| crystal | case | method | remark | result |
|---|---|---|---|---|
| otherwise hydrogen-covered germanium (110) surface | reaction Ga(CH3)2* + H* → GaCH3* + CH4(g) (elimination from an adsorbed fragment; the group's CH3 leaves with the other site's H) at two bonded surface atoms (Ge-Ga(CH3)2 and Ge-H), 1.36 nm² slab cell | HSE06-D3(BJ)//r2SCAN+rVV10 | not checked against measurements | activation barrier 1.91 eV; reverse barrier (from the adsorbed products) 1.45 eV |
| Ge(001)-(2×1):H surface, apart from the reacting sites | reaction Br* + H* → HBr(g) (recombinative desorption) at facing atoms of two dimer rows (Ge-Br and Sn-H), 2.56 nm² slab cell | rev-vdW-DF2//r2SCAN+rVV10 | r2SCAN+rVV10 missed its lab check on barriers; a spin crossing wasn't calculated; a state with two lone dangling bonds may have a lower, spin-polarized form; no saddle was found | activation barrier 2.05 eV |
| (0001)-oriented beta-Si$_{3}$N$_{4}$ with surface concentrations of 6.0 NH$_{2}$/nm2 and 6.0 NH/nm2 | reaction N-H* + SnMe4 → N-SnMe3* + CH4 (first ligand exchange), periodic cell with a 1.50 nm² cross section | HSE06-D3(BJ)//r2SCAN+rVV10 with a CCSD(T) cluster correction | r2SCAN+rVV10 missed its lab check on barriers | activation barrier (from the adsorbed state) 2.03 eV; transition-state energy (relative to the separated reactants) 1.48 eV; reverse barrier (from the adsorbed products) 2.45 eV; overall barrier (largest rise from any state to a later one, desorption included) 2.03 eV |
| Si(111) whose top-layer Si atoms each carry one Cl | etch step (*Si)3SiCl + Br(g) → (*Si)2SiBrCl + *Si• (Br• breaking the Si-Si back bond), lateral cell area of 1.15 nm² | rev-vdW-DF2//r2SCAN+rVV10 | r2SCAN+rVV10 missed its lab check on barriers; semilocal DFT tends to lower or remove radicals' barriers | activation barrier (from the adsorbed state) 0.81 eV; reverse barrier 0.22 eV |